| compound | space group | case | method | result |
|---|---|---|---|---|
| monoclinic Nb6CS7 | Pm | far pair | DFT-HSE06 | computed HOMO-LUMO gap 0.083 eV |
| triclinic ordered Hf0.75Zr0.25Se1.25Te0.75 | P1 | - | HSE06+D3(BJ) | computed HOMO-LUMO gap 0.000 eV |
| monoclinic CdZn2O3 | Pm | neutral Cd vacancy (site 1 of 2), 24-atom cell | DSH | computed HOMO-LUMO gap 1.579 eV; net magnetic moment of the simulation cell (spin only) 2 Bohr magnetons; highest spin moment of any atom 0.683 Bohr magnetons |
| trigonal In6Te2Se3S | P3m1 | Pb dopant on an In site (site 6 of 6), 1 in 18 | rev-vdW-DF2 | computed HOMO-LUMO gap 0.000 eV |